DFT results

1. RbNbO3 (P4mm), (110) surface: r2SCAN ionization potential 6.28 eV
2. Cs2PbS3 (C2/m): HSE06 with spin-orbit coupling excess of the least direct gap over the band gap by HSE06 with spin-orbit coupling 0.00 eV, narrowing of HSE06's band gap by spin-orbit coupling -0.01 eV